First-principles data

CCSD(T)//ωB97X-D3(BJ) predicts that the gas-phase dissociative electron attachment e⁻ + MnMe(CO)3 → Mn(CO)3⁻ + CH3 (remark: not checked against measurements; some of this molecule's thresholds have a large triples correction; a ground state's spin is unsure) has a thermochemical threshold at 0 K of 1.21 eV.

CCSD(T)//ωB97X-D3(BJ) predicts that Cl-atom loss on electron ionization of gaseous TiCl4(AsH3) (products: TiCl3(AsH3)⁺ + Cl + 2 e⁻) (remark: not checked against measurements; some of this molecule's thresholds have a large triples correction) has a thermochemical threshold at 0 K of 10.77 eV.

r2SCAN-D4//ωB97X-D3(BJ) gives the gas-phase dissociative ionization e⁻ + Cr(CO)4(NH3) → Cr(CO)3(NH3) + CO⁺ + 2 e⁻ (remark: not checked against measurements) a thermochemical threshold at 0 K of 15.59 eV.

ωB97M-V//ωB97X-D3(BJ) predicts that the gas-phase dissociative ionization e⁻ + Mg(iPr)2 → Mg(iPr)⁺ + iPr + 2 e⁻ (remark: not checked against measurements) has a thermochemical threshold at 0 K of 8.37 eV.

PBE0-D3(BJ)//ωB97X-D3(BJ) predicts that the gas-phase ion-pair formation e⁻ + VCl3(NHtBu) → VCl2(NHtBu)⁺ + Cl⁻ + e⁻ (remark: not checked against measurements) has a thermochemical threshold at 0 K of 7.67 eV.

ωB97M-V//ωB97X-D3(BJ) gives the gas-phase dissociative electron attachment e⁻ + Sc(OH)(OiPr)2 → Sc(OH)(OiPr)⁻ + OiPr (remark: not checked against measurements) a thermochemical threshold at 0 K of 4.28 eV.

B2GP-PLYP-D3(BJ)//ωB97X-D3(BJ) gives the gas-phase dissociative ionization e⁻ + As(NH2)(OtBu)2 → As(OtBu)2 + NH2⁺ + 2 e⁻ (remark: not checked against measurements) a thermochemical threshold at 0 K of 14.12 eV.

r2SCAN-D4//ωB97X-D3(BJ) predicts that the gas-phase dissociative electron attachment e⁻ + Nb(SiMe3)Cl4 → Nb(SiMe3)Cl3 + Cl⁻ (remark: not checked against measurements) has a thermochemical threshold at 0 K of -0.05 eV.

PBE0-D3(BJ)//ωB97X-D3(BJ) gives the gas-phase dissociative electron attachment e⁻ + AlMe2(NC4H8) → AlMe(NC4H8) + CH3⁻ (ligand: pyrrolidino) (remark: not checked against measurements) a thermochemical threshold at 0 K of 3.50 eV.

r2SCAN-D4//ωB97X-D3(BJ) gives the gas-phase dissociative ionization e⁻ + YH(tBu)2 → Y(tBu)2⁺ (rearranged) + H + 2 e⁻ (remark: not checked against measurements) a thermochemical threshold at 0 K of 7.80 eV.

B2GP-PLYP-D3(BJ)//ωB97X-D3(BJ) gives the gas-phase dissociative electron attachment e⁻ + Co(CO)(NO)(py) → Co(CO)(py)⁻ + NO (py: pyridine) (remark: not checked against measurements; a ground state's spin is unsure) a thermochemical threshold at 0 K of 0.61 eV.

CCSD(T)//ωB97X-D3(BJ) gives the gas-phase ion-pair formation e⁻ + LaCl3(SMe2) → LaCl2(SMe2)⁺ + Cl⁻ + e⁻ (remark: not checked against measurements) a thermochemical threshold at 0 K of 7.10 eV.

CCSD(T)//ωB97X-D3(BJ) predicts that the gas-phase dissociative electron attachment e⁻ + NiCl2(OMe2) → NiCl(OMe2)⁻ (as loosely held pieces) + Cl (remark: not checked against measurements; a ground state's spin is unsure; an electronic state is unsure) has a thermochemical threshold at 0 K of 3.25 eV.

PBE0-D3(BJ)//ωB97X-D3(BJ) predicts that the gas-phase electron-impact dissociative ionization Cr(CO)4(PH3) + e⁻ → CO⁺ + Cr(CO)3(PH3) + 2e⁻ (remark: not checked against measurements) has a thermochemical threshold at 0 K of 15.81 eV.

ωB97M-V//ωB97X-D3(BJ) gives the gas-phase dissociative electron attachment e⁻ + AsH2(hmds) → AsH2⁻ + hmds (hmds: bis(trimethylsilyl)amido) (remark: not checked against measurements) a thermochemical threshold at 0 K of 1.72 eV.

ωB97M-V//ωB97X-D3(BJ) gives the gas-phase dissociative ionization e⁻ + TePh2 → TePh + Ph⁺ + 2 e⁻ (remark: not checked against measurements) a thermochemical threshold at 0 K of 10.73 eV.

CCSD(T)//ωB97X-D3(BJ) gives the gas-phase dissociative ionization e⁻ + CuCl(C2Me2) → Cu(C2Me2) + Cl⁺ + 2 e⁻ (C2Me2: 2-butyne) (remark: not checked against measurements) a thermochemical threshold at 0 K of 18.07 eV.

r2SCAN-D4//ωB97X-D3(BJ) gives the gas-phase dissociative ionization e⁻ + La(OEt)3 → La(OEt)2 + OEt⁺ (rearranged) + 2 e⁻ (remark: not checked against measurements) a thermochemical threshold at 0 K of 10.77 eV.

PBE0-D3(BJ)//ωB97X-D3(BJ) gives the gas-phase dissociative ionization e⁻ + PdCl2(cod) → PdCl(cod)⁺ + Cl + 2 e⁻ (cod: 1,5-cyclooctadiene) (remark: not checked against measurements) a thermochemical threshold at 0 K of 9.90 eV.

CCSD(T)//ωB97X-D3(BJ) predicts that the gas-phase dissociative electron attachment e⁻ + Hf(MeCp)Me → Hf(MeCp)⁻ + CH3 (remark: not checked against measurements; a ground state's spin is unsure; spin-contaminated) has a thermochemical threshold at 0 K of 2.56 eV.

PBE0-D3(BJ)//ωB97X-D3(BJ) gives hfac⁻ formation by DEA to gaseous PdH(1,1,1,5,5,5-hexafluoropentane-2,4-dionato), with PdH as the neutral co-fragment (hfac: hexafluoroacetylacetonato) (remark: not checked against measurements) a thermochemical threshold at 0 K of -1.22 eV.

B2GP-PLYP-D3(BJ)//ωB97X-D3(BJ) gives the gas-phase dissociative ionization e⁻ + CoCp(CO)(SMe2) → CoCp(SMe2) + CO⁺ + 2 e⁻ (remark: not checked against measurements; a ground state's spin is unsure) a thermochemical threshold at 0 K of 16.24 eV.

B2GP-PLYP-D3(BJ)//ωB97X-D3(BJ) predicts that the gas-phase dissociative electron attachment e⁻ + Mn(iPr-amd)2 → Mn(iPr-amd)⁻ + iPr-amd (iPr-amd: N,N'-diisopropylacetamidinato) (remark: not checked against measurements) has a thermochemical threshold at 0 K of 3.98 eV.

PBE0-D3(BJ)//ωB97X-D3(BJ) gives the gas-phase dissociative ionization e⁻ + MgCp(tBu) → MgCp⁺ + tBu + 2 e⁻ (remark: not checked against measurements) a thermochemical threshold at 0 K of 8.51 eV.

ωB97M-V//ωB97X-D3(BJ) predicts that the gas-phase dissociative ionization e⁻ + SiMe(NMe2)2 → SiMe(NMe2) + NMe2⁺ (rearranged) + 2 e⁻ (remark: not checked against measurements) has a thermochemical threshold at 0 K of 7.86 eV.

ωB97M-V//ωB97X-D3(BJ) predicts that the gas-phase dissociative ionization e⁻ + NiMe2(tmeda) → NiMe(tmeda)⁺ + CH3 + 2 e⁻ (tmeda: tetramethylethylenediamine) (remark: not checked against measurements) has a thermochemical threshold at 0 K of 7.26 eV.

CCSD(T)//ωB97X-D3(BJ) gives the gas-phase dissociative electron attachment e⁻ + Si(OMe)2(OiPr) → Si(OMe)(OiPr)⁻ + OCH3 (remark: not checked against measurements) a thermochemical threshold at 0 K of 3.06 eV.

B2GP-PLYP-D3(BJ)//ωB97X-D3(BJ) gives the gas-phase dissociative ionization e⁻ + SiCl3(iPr-amd) → SiCl3⁺ + iPr-amd + 2 e⁻ (iPr-amd: N,N'-diisopropylacetamidinato) (remark: not checked against measurements) a thermochemical threshold at 0 K of 12.23 eV.

CCSD(T)//ωB97X-D3(BJ) predicts that the gas-phase dissociative ionization e⁻ + P(NMe2)2 → P(NMe2) + NMe2⁺ (rearranged) + 2 e⁻ (remark: not checked against measurements; spin-contaminated) has a thermochemical threshold at 0 K of 8.49 eV.

B2GP-PLYP-D3(BJ)//ωB97X-D3(BJ) gives the gas-phase dissociative ionization e⁻ + SeH(NiPr2) → SeH + NiPr2⁺ (rearranged) + 2 e⁻ (remark: not checked against measurements) a thermochemical threshold at 0 K of 6.51 eV.

r2SCAN-D4//ωB97X-D3(BJ) gives the gas-phase dissociative electron attachment e⁻ + WHEt5 → WHEt4⁻ (rearranged) + C2H5 (remark: not checked against measurements; a ground state's spin is unsure) a thermochemical threshold at 0 K of 0.88 eV.

B2GP-PLYP-D3(BJ)//ωB97X-D3(BJ) predicts that the gas-phase dissociative ionization e⁻ + In(OH)(Me-amd)2 → In(OH)(Me-amd)⁺ + Me-amd + 2 e⁻ (Me-amd: N,N'-dimethylacetamidinato) (remark: not checked against measurements) has a thermochemical threshold at 0 K of 9.55 eV.